| formula | system | theory | remark | ⁶⁷Zn NMR quadrupolar coupling parameter C_Q [MHz] | electric-field-gradient (EFG) asymmetry η |
|---|---|---|---|---|---|
| amorphous InGaZnO₄ generated with a cooling rate of 270 K/ps | Zn atom (bonded to 4 O at 2.00 to 2.10 Å), defect-free, quenched sample 5 | r2SCAN | such values missed their lab check; a learned potential made the glass | 15.5 | 0.53 |